1. trigonal Cd$_{2}$HgS$_{3}$ (P3m1, trigonal), (0001) plane strained biaxially by +2%: r2SCAN meta-GGA reciprocal of the direction-averaged inverse hole effective mass 0.182 m_0
2. orthorhombic Pb$_{3}$TiZr$_{2}$O$_{9}$ (Cmmm, orthorhombic): r2SCAN meta-GGA (remark: doubtful) reciprocal of the direction-averaged inverse hole effective mass 0.529 m_0
3. triclinic TiSi$_{2}$GeO$_{8}$ (P$\bar{1}$, triclinic), at 12 GPa: DFT (PBEsol) reciprocal of the direction-averaged inverse hole effective mass 1.406 m_0
4. trigonal ordered WS$_{1.5}$Se$_{0.5}$ (P3m1, trigonal), +3% uniaxial deformation along [11$\bar{2}$0], cell otherwise fixed: DFT (PBE) reciprocal of the direction-averaged inverse hole effective mass 0.630 m_0